Calculated properties

Ni2SiGe (Pmc21), (010) surface, 16.9 Å film; PBE (remark: doubtful: it includes the strain energy of another functional's geometry); E_surf 2.07 J/m^2
titanium orthosilicate (TiSiO₄) (#4), substitutional nitrogen on the oxygen site (site 3 of 4), with 4.17% nitrogen; PBEsol; total spin moment ms of the cell 1 μB; max. atomic spin moment ms 0.495 μB
B3NP2 (Imm2), (100) surface, 9.0 Å film; PBEsol; E_vac − E_CBM 4.66 eV
AlMgPO₅ (#14); PBEsol; average volume per atom 12.5 Å3/atom
MoTiP₂ (#44), (010) face, slab thickness = 6.6 Å; PBEsol (remark: doubtful: the average over energy may be far from the value at the Fermi level itself, and can even change the other way); electronic DOS in a window of about ±0.2 eV centered on the Fermi energy 0.742 states/eV per atom
Zn6SSe3Te2 (P3m1), neutral Te vacancy (site 2 of 2), 36-atom cell, from the pure elements; PBEsol (remark: doubtful: it includes the strain energy of another functional's geometry); defect formation energy 3.04 eV
ordered AlAs₀.₂₅Sb₀.₇₅ (#160), (11-20) face, slab thickness = 6.4 Å; PET-OMAD-S (machine-learned potential); E_surf 0.63 J/m^2
NiPtGeSi (#99); PBEsol; lowest Γ-point phonon frequency excluding acoustic modes (imaginary reported as negative) 88.54 cm⁻¹
SnPt2S2Te3Se, sheet; PBEsol; mixing energy relative to isostructural SnPt₂S₂Se₄ and SnPt₂S₂Te₄ sheets 4.222 meV atom⁻¹
NbW (Cmmm), (100) surface, 6.4 Å film; PBEsol; E_surf 3.77 J/m^2
ordered In₀.₅Ga₀.₅N (#156), (11-20) face, slab thickness = 8.4 Å; PET-OMat-S+D3(BJ) (machine-learned potential); E_surf 1.56 J/m^2
RuIr (P-6m2), (11-20) surface, 8.1 Å film; PBEsol; E_vac − EF 4.85 eV